{"compound": "V2MgCu2O8", "space_group": "No. 2", "method": "r2SCAN+U", "ρ_calc [g/cm³]": 4.06, "E_compound − E_competing phases [meV atom⁻¹]": 64}
{"compound": "CoFe4SiB2 (310) surface", "space_group": "No. 140", "method": "r2SCAN", "electron work function [eV]": 4.61}